First-principles data

[r2SCAN meta-GGA] Cr₅Ta₃N₄ [P4mm]: magnetisation = 0.14 T, spin polarisation at Fermi level = -14 %
[r2SCAN meta-GGA] Zr₂FeIr [P4/mmm]: magnetisation = 0.16 T, spin polarisation at Fermi level = 51 %
[r2SCAN meta-GGA] TiCo3 [R-3m]: magnetisation = 0.75 T, spin polarisation at Fermi level = -67 %
[r2SCAN+U+rVV10] NaTl₂CrBr₆ [P2₁/c]: magnetisation = 0.12 T
[r2SCAN meta-GGA] Sc₄NiAl [F4̄3m]: magnetisation = 0.070 T, spin polarisation at Fermi level = 6 %
[r2SCAN+rVV10] CsBe2NpCl8 [R-3]: magnetisation = 0.15 T
[r2SCAN meta-GGA] Ti₂Pt₃Al [Cmmm]: magnetisation = 0.21 T, spin polarisation at Fermi level = 24 %
[r2SCAN meta-GGA] RaGd₂F₈ [C2/m]: magnetisation = 0.99 T
[r2SCAN meta-GGA] La₃AgSn₂ [Pnma]: magnetisation = 0.12 T, spin polarisation at Fermi level = 56 %
[r2SCAN meta-GGA] La6FeSn2S14 [P3]: magnetisation = 0.083 T
[r2SCAN meta-GGA] Ag₅Cu₂F₁₂ [C2/m]: magnetisation = 0.17 T, spin polarisation at Fermi level = -19 %
[r2SCAN+U+rVV10] RbBaFe₂Cl₈ [C2/m]: magnetisation = 0.29 T, spin polarisation at Fermi level = -100 %